Calculated properties

* layer-ordered wurtzite AlN with all dopants in every second basal plane (Mg on 12.5% and Zr on 12.5% of all cation sites), zero stress, Al36Mg6Zr6N48 supercell, homogeneous polarization switching via the layered hexagonal phase: HSE06 on r²SCAN+rVV10 geometries (remark: not checked against measurements) ferroelectric switching energy barrier 146.7 meV per formula unit
* Ca-Ti co-doped wurtzite AlN with 8.33% Ca and 8.33% Ti on the cation sites, (0001) epitaxial film, biaxial strain of +3%, alloy modelled by one Al40Ca4Ti4N48 SQS, spatially uniform P reversal passing through hexagonal BN-like layers: r2SCAN (remark: not checked against measurements) ferroelectric switching energy barrier 182.5 meV per formula unit, end-point energy difference of the switching path (final minus initial) at fixed dopant arrangement 14.9 meV per formula unit, spontaneous polarization Ps (half the switched charge along c) 111.7 μC/cm²
* polar orthorhombic (Pca21) HfO2 with Ce on 12.5% of the cation sites, (001) film at +2% biaxial strain, one quasi-random Hf28Ce4O64 cell, uniform polarization reversal through the tetragonal structure: r²SCAN+rVV10 (remark: not checked against measurements; the tetragonal structure is distorted) ferroelectric switching energy barrier 47.3 meV per formula unit, end-point energy difference of the switching path (final minus initial) at fixed dopant arrangement 2.8 meV per formula unit, spontaneous polarization Ps (half the switched charge along c) 42.0 μC/cm²
* Zn-Zr co-doped wurtzite GaN with 16.7% Zn and 16.7% Zr on the cation sites, (0001) epitaxial film, biaxial strain of -2%, alloy modelled by one Ga32Zn8Zr8N48 SQS, spatially uniform P reversal passing through hexagonal BN-like layers: LDA (remark: not checked against measurements) ferroelectric switching energy barrier 457.6 meV per formula unit, end-point energy difference of the switching path (final minus initial) at fixed dopant arrangement -4.4 meV per formula unit, spontaneous polarization Ps (half the switched charge along c) 133.7 μC/cm²